Crystal & Symmetry & Case & Theory & E_strain [meV/atom] & Average in-plane stress (tensile positive) [GPa] \\
\hline
trigonal ordered Hf0.5Zr0.5Se2 & P-3m1 & +2% biaxial strain in the (0001) plane, other dimensions held & PBE+D3(BJ) & 7.580 & 2.571 \\